DFT results

* Zr2SnPtSe8, 2D sheet: DFT-LDA (remark: doubtful: the cell and its end members may not have kept one structure) ΔE_mix vs. isostructural 2D ZrSnSe4 and 2D ZrPtSe4 2.703 meV atom⁻¹